anticotunnite Li2O was studied in HSE06, where its lattice constant a equals 5.044 Å, its lattice constant b equals 3.086 Å and its lattice constant c equals 5.812 Å.
Within r2SCAN+D3(BJ), a LaPdGe2(001) slab in Cmcm (6.6 Å thick film) is found to have a work function of 3.80 eV.
a Mn5Fe2Ni3(110) slab in P4/mmm (6.0 Å thick film) was studied in r2SCAN, where its magnetic moment equals 2.74 μB/atom.
Within BLYP+U, Zn substituting for Tl (site 2 of 2) in LaScTl2Se4 in P2/m (1 in 8) is found to have a net spin moment of the cell of 0.998 μB and a largest spin moment on one atom of 0.213 μB.
Within MS1, a neutral Ni vacancy in Hf5NiSb3 in P6_3/mcm (36-atom supercell, referenced to the pure elements) (remark: doubtful: it includes the strain energy of another functional's geometry) is found to have a formation energy of 1.26 eV.
Within HSE06, a BaZnAl3(100) slab in I-4m2 (13.4 Å thick film) is found to have a work function of 3.52 eV.
The (100) surface of MgGaNO in Pca21 (11.2 Å film) was studied in HISS, where its ionization potential equals 6.09 eV.
Within r2SCAN, Mo substituting for Hf in Hf2PSe2 in R-3m (1 in 14) (remark: doubtful: it includes the strain energy of another functional's geometry) is found to have a substitution energy of 2.57 eV.
Within PBEsol, Co2Ni2InSb in P-6m2 (remark: not the ground state) is found to have a lowest optical phonon at the zone centre (negative if imaginary) of 56.89 cm⁻¹.
A neutral Ti vacancy (10-fold site) in Ti2RhNiSb2 in R3m (24-atom cell) was studied in TM, where its density of states within about 0.4 eV of the Fermi level equals 0.119 states/eV per atom.
Within r2SCAN, ordered In0.25Ga0.75Sb in Pm is found to have a lattice constant a of 7.255 Å, a lattice constant b of 4.387 Å and a lattice constant c of 7.637 Å.
Within r2SCAN, a neutral N vacancy (next to 6 Hf) in ScHf3N4 in Pm-3m (32-atom cell) is found to have a density of states within about 0.4 eV of the Fermi level of 0.277 states/eV per atom.
Within r2SCAN+SOC, Zn3Al2Sn3N8 in Pm is found to have a density of states within about 0.4 eV of the Fermi level of 0.101 states/eV per atom.
A vanadium atom occupying a Hf lattice site (6-fold site) in Hf3Co4Ge2Si2 in C2/m (substituted fraction x = 1/9) was studied in r2SCAN, where its lattice constant a equals 7.444 Å, its lattice constant b equals 12.66 Å, its lattice constant c equals 3.738 Å, its mean distance from the doped site to its 6 nearest neighbours equals 2.609 Å and its change in volume per atom equals -1.217 %.
Within r2SCAN+rVV10, an In atom occupying a Ge lattice site (site 2 of 3) in IrGe4 in P3_121 (substituted fraction x = 1/24) is found to have a substitution energy of 0.29 eV.
A (100) thin film of Zn2In3 (approximately 11 Å thick, with Mg on the outermost In sites) was studied in PBEsol (remark: doubtful), where its work function equals 3.94 eV.
Au2Cu3 in R-3m was studied in BEEF-vdW, where its density of states within about 0.4 eV of the Fermi level equals 0.282 states/eV per atom.
Neutral Zn on the Mg site (next to 8 Ba and 6 Mg) in ordered BaMg0.75Zn0.25 in P4/mmm (32-atom supercell, referenced to the pure elements) was studied in HSE06 (remark: doubtful: it includes the strain energy of another functional's geometry), where its formation energy equals -0.10 eV.
Within PBEsol, a neutral In vacancy (next to 9 In and 3 Mg) in Mg2In3 in R-3m (35 atoms/cell) (remark: doubtful: it relaxed to a cell whose proportions differ from the given one's by over 8%) is found to have a density of states within about 0.4 eV of the Fermi level of 0.405 states/eV per atom.
Within HISS, a MoRu6Al5(001) slab in Immm (12.7 Å thick film) (remark: doubtful: it includes the strain energy of another functional's geometry) is found to have a surface energy of 2.61 J/m2.
a CaAl2Te4(100) slab in I422 (4.0 Å thick film) was studied in PBEsol, where its electron affinity equals 3.47 eV.
A Br atom occupying a Se lattice site in MgCd3SeTe3 in Amm2 (substituted fraction x = 1/4) was studied in LDA (remark: doubtful: it includes the strain energy of another functional's geometry), where its substitution energy equals 0.42 eV.
a Ba5As2(001) slab in C2/c (12.9 Å thick film) was studied in HSE06 (remark: doubtful: it includes the strain energy of another functional's geometry), where its surface energy equals 0.40 J/m2.
Within PBEsol, Y2CuAl3 in Cm is found to have a bulk modulus of 83 GPa.